{"formula": "Al2InNiIr2Ti3", "sg": "No. 38", "case": "neutral aluminum vacancy defect (VAl), 27-atom host supercell", "xc": "DFT-r2SCAN", "average outward displacement of the defect's nearest neighbors [Å]": -0.062, "maximum atomic displacement in the host lattice [Å]": 0.218}
{"formula": "YPtAu2", "sg": "I-4m2", "case": "neutral Au vacancy (site 2 of 2), 36-atom cell", "xc": "DFT-r2SCAN", "density of states within about 0.4 eV of the Fermi energy [states/eV per atom]": 0.339}
{"formula": "Au8PdMg2(0 0 1)", "sg": "No. 12", "case": "18.6 Å thick film", "xc": "DFT-r2SCAN", "surface energy γ [J m⁻²]": 1.13}
{"formula": "ZnCd2MgSe4(11-20)", "sg": "No. 156", "case": "4.2 Å thick film", "xc": "DFT-PBEsol", "EA [eV]": 3.62}
{"formula": "BiSnSe", "sg": "No. 156", "case": "2D sheet, 1L", "xc": "SCAN", "remark": "doubtful", "work function Φ [eV]": 3.44}
{"formula": "CuNb3", "sg": "No. 129", "case": "neutral niobium vacancy defect (VNb) (next to 1 Cu and 13 Nb), 32-atom host supercell", "xc": "DFT-PBEsol", "density of states within about 0.4 eV of the Fermi energy [states/eV per atom]": 0.879}
{"formula": "NdSbTe", "sg": "No. 129", "xc": "MACE-MPA-0 (machine-learned potential)", "formation energy per atom [eV per atom]": -1.20}
{"formula": "Pd3CrTi4", "sg": "No. 123", "xc": "PBEsol+SOC", "density of states within about 0.2 eV of the Fermi energy [states/eV per atom]": 1.170}
{"formula": "CsMgBr3", "sg": "P63/mmc", "case": "neutral Br interstitial, 30-atom cell", "xc": "GAM", "net spin magnetisation per cell [μB]": 1, "max. atomic spin moment ms [μB]": 0.303}
{"formula": "Zn2PdTi", "sg": "No. 216", "case": "neutral titanium vacancy defect (VTi), 32-atom cell, chemical potentials of the pure elements", "xc": "DFT-r2SCAN", "formation enthalpy [eV]": 0.93}
{"formula": "AuTa14S2", "sg": "No. 148", "xc": "OFR2", "density of states within about 0.4 eV of the Fermi energy [states/eV per atom]": 0.673}
{"formula": "CoRhNb2(1 1 0)", "sg": "No. 123", "case": "7.9 Å thick film", "xc": "DFT-PBEsol", "work function Φ [eV]": 4.30}